Compound & Space group & System & Method & Remark & Result & measured \\
\hline
W$_2$V & I4/mmm & Mn$_\text{V}$ defect, 1 in every 9 substituted & PBEsol & - & average DOS within approximately ±0.4 eV of the Fermi level 0.473 states/eV per atom & - \\
Cd$_2$RuC$_6$N$_6$ & P-31m & As$_\text{N}$ defect, As doping level: 5.56% & r2SCAN50 & - & calculated maximum gap around the Fermi energy 5.972 eV; calculated energy gap between occupied and unoccupied states 5.972 eV & - \\
Ni$_2$CoFe$_2$Mn & P4/mmm & (1 1 0) surface, 3.4 Å thick film & PBEsol & - & WF 4.70 eV & - \\
BaCu2In & R-3m & neutral O interstitial, 32-atom cell, from the pure elements & BEEF-vdW & doubtful: it includes the strain energy of another functional's geometry & E$_f$ -3.72 eV & - \\
Ni$_5$ZrB$_2$ & Immm & (0 1 0) surface, 15.2 Å thick film & HSE06 & - & WF 4.06 eV & - \\
Sr$_5$Se$_4$Te & I4/m & (1 0 0) surface, 19.9 Å thick film & r²SCAN & - & surface energy per unit area 0.55 J/m^2 & - \\
NbTi2SnS8 & C2 & In substituting for Ti (site 1 of 2), 1 in 8 & r2SCAN+D3(BJ) & - & length of lattice vector a 11.52 Å; b lattice parameter 7.069 Å; c-axis lattice parameter 6.150 Å; average bond length at the dopant site (6 nearest neighbors) 2.597 Å; change in average atomic volume 1.633 % & - \\
InCuTe$_2$ & I-42d & Ti$_\text{Cu}$ defect, 1 in every 8 substituted & LDA & doubtful: the moment doesn't fit the electron count, so bands are partly filled on this k-mesh & total magnetic moment per cell 2.185 μ_B; maximum local spin moment 1.122 μ_B & - \\
YWN3 & Ama2 & (100) surface, 7.5 Å film & HSE06 & - & IP 5.09 eV & - \\
Cu$_2$AgO$_4$ & C2/c & Pt$_\text{Cu}$ defect, 1 in every 8 substituted & N12 & doubtful: it includes the strain energy of another functional's geometry & energy of substitution -0.34 eV & - \\
Ag$_6$Te$_2$Se$_6$BrCl & R3m & - & HSE06 & - & formation energy -0.25 eV atom⁻¹ & - \\
cubic SnBaO$_3$ & - & neutral Cu$_\text{i}$ defect, 40-site supercell & HSE06 & - & calculated maximum gap around the Fermi energy 1.517 eV; calculated energy gap between occupied and unoccupied states 0.000 eV & undoped SnBaO3 (cubic perovskite, Pm-3m): band gap 3.0 eV (indirect, approximate) \\